Calculated properties

| Crystal | Space group | Functional | Result |
|---|---|---|---|
| TlC4N4H2 | C2/c, No. 15 | r2SCAN meta-GGA | degree of elongation of the equilibrium particle shape 1.81; flatness of the minimum-surface-energy crystal shape 1.13; Wulff area fraction of the main facet family 34 %; weighted surface energy of the Wulff shape 0.15 J m⁻²; formation energy ΔE_f for a 5 nm crystallite 0.163 eV atom⁻¹; Wulff shape sphericity Ψ 0.84 |
| Cu2Sr5O8 | I4/mmm, No. 139 | r2SCAN+U | degree of elongation of the equilibrium particle shape 1; flatness of the minimum-surface-energy crystal shape 1.278; Wulff area fraction of the main facet family 54 %; weighted surface energy of the Wulff shape 0.98 J m⁻²; formation energy ΔE_f for a 5 nm crystallite -2.188 eV atom⁻¹; Wulff shape sphericity Ψ 0.93 |
| Ir2Ba3O9 | R-3c, No. 167 | r2SCAN meta-GGA | degree of elongation of the equilibrium particle shape 1; flatness of the minimum-surface-energy crystal shape 1.265; Wulff area fraction of the main facet family 65 %; weighted surface energy of the Wulff shape 0.56 J m⁻²; formation energy ΔE_f for a 5 nm crystallite -1.843 eV atom⁻¹; Wulff shape sphericity Ψ 0.89 |
| ZnLa2O4 | Pnma, No. 62 | r2SCAN+rVV10 | degree of elongation of the equilibrium particle shape 1.14; flatness of the minimum-surface-energy crystal shape 1.09; Wulff area fraction of the main facet family 45 %; weighted surface energy of the Wulff shape 0.85 J m⁻²; formation energy ΔE_f for a 5 nm crystallite -2.966 eV atom⁻¹; Wulff shape sphericity Ψ 0.874 |
| MoSr3N4 | C2/c, No. 15 | r2SCAN meta-GGA | degree of elongation of the equilibrium particle shape 1.154; flatness of the minimum-surface-energy crystal shape 1.12; Wulff area fraction of the main facet family 44 %; weighted surface energy of the Wulff shape 0.84 J m⁻²; formation energy ΔE_f for a 5 nm crystallite -0.990 eV atom⁻¹; Wulff shape sphericity Ψ 0.88 |
| monoclinic Na2CO3 | - | r2SCAN meta-GGA | degree of elongation of the equilibrium particle shape 1.17; flatness of the minimum-surface-energy crystal shape 1.27; Wulff area fraction of the main facet family 25 %; weighted surface energy of the Wulff shape 0.477 J m⁻²; formation energy ΔE_f for a 5 nm crystallite -1.832 eV atom⁻¹; Wulff shape sphericity Ψ 0.93 |
| Ga3Y2Si | Pmm2, No. 25 | r2SCAN meta-GGA | degree of elongation of the equilibrium particle shape 1.01; flatness of the minimum-surface-energy crystal shape 1.05; weighted surface energy of the Wulff shape 1.077 J m⁻²; formation energy ΔE_f for a 5 nm crystallite -0.583 eV atom⁻¹; Wulff shape sphericity Ψ 0.92 |
| HfK4Se4 | P42/nmc, No. 137 | r2SCAN+rVV10 | degree of elongation of the equilibrium particle shape 1.92; flatness of the minimum-surface-energy crystal shape 1; Wulff area fraction of the main facet family 73 %; weighted surface energy of the Wulff shape 0.26 J m⁻²; formation energy ΔE_f for a 5 nm crystallite -1.418 eV atom⁻¹; Wulff shape sphericity Ψ 0.83 |
| Ti3ZnN | Cmcm | r2SCAN meta-GGA | degree of elongation of the equilibrium particle shape 1.04; flatness of the minimum-surface-energy crystal shape 1.17; Wulff area fraction of the main facet family 30 %; weighted surface energy of the Wulff shape 2.17 J m⁻²; formation energy ΔE_f for a 5 nm crystallite -0.772 eV atom⁻¹; Wulff shape sphericity Ψ 0.94 |
| MoW6Ta3 | P21/m, No. 11 | r2SCAN meta-GGA | degree of elongation of the equilibrium particle shape 1; flatness of the minimum-surface-energy crystal shape 1.01; weighted surface energy of the Wulff shape 3.381 J m⁻²; formation energy ΔE_f for a 5 nm crystallite 0.342 eV atom⁻¹; Wulff shape sphericity Ψ 0.94 |
| Ti4VSn2Si | I4/mcm | r2SCAN+rVV10 | degree of elongation of the equilibrium particle shape 1; flatness of the minimum-surface-energy crystal shape 1.01; Wulff area fraction of the main facet family 22 %; weighted surface energy of the Wulff shape 1.986 J m⁻²; formation energy ΔE_f for a 5 nm crystallite -0.287 eV atom⁻¹; Wulff shape sphericity Ψ 0.98 |
| Nd10Bi3Te3 | P-62m | r2SCAN+rVV10 | degree of elongation of the equilibrium particle shape 1.01; flatness of the minimum-surface-energy crystal shape 1; Wulff area fraction of the main facet family 46 %; weighted surface energy of the Wulff shape 0.99 J m⁻²; formation energy ΔE_f for a 5 nm crystallite -0.887 eV atom⁻¹; Wulff shape sphericity Ψ 0.95 |